Compound	System	Functional	Remark	Result
surface reaction SiH3CH3(ads) → SiH2CH3(ads) + H(ads) on Ni/Si-terminated NiSi(111) initially covered with CH3 at 5.2 per nm²	1.16 nm² of surface per periodic cell	harmonic transition-state theory on rev-vdW-DF2	this method missed its lab check on clean surfaces' barriers; any barrier to entering the layer is left out; DFT didn't follow the whole path	log10(reaction probability per collision from the gas) at 300 °C, site blocking by the layer ignored -6.8
pristine Ru(0001)	ordered monolayer of C6H6O (R-OH → RO* + ½ H2, R = phenyl), 3.97 molecules per square nanometre, with 2 in the computational cell	rev-vdW-DF2	this kind of calculation missed its lab check; such tilts were far too large; a ring has leant over, and binds through its carbons	average chain tilt angle with respect to the surface normal 63.5 degrees
gallium-doped ZnSe (F-43m) with a dopant concentration of 3.4×10²⁰ atoms/cm³ (1.56% of the zinc replaced)	neutral dopants in a periodic supercell, undoped r2SCAN lattice parameters, without SOC	TASK on r²SCAN geometries	not checked against measurements; its carriers are neither clearly free nor bound	ratio of doped to pristine conduction band velocity where EF would lie with one electron per dopant, corrected for the array's zone folding 0.87; unfolded conduction band (CB) weight at the Fermi level for an electron density equal to the dopant density 72 %; site-projected CB weight on Ga (at the filling level for 1 electron/dopant) 11 %; wavefunction weight of the undoped conduction band on the replaced atom, at the nominal Fermi level for one electron per impurity atom 0.7 %
reaction Rh(acac)(CO)2* → Rh(CO)2* + acac* on Rh(211) precovered with 1.7 acac per nm²	1.78 nm² cell, acac: acetylacetonate	r²SCAN+rVV10//rev-vdW-DF2	the same calculation in rev-vdW-DF2 missed its lab check on clean surfaces' barriers; any barrier to entering the layer is left out; the slab's lower magnetic state isn't used	ETS relative to the gas-phase reactant -3.23 eV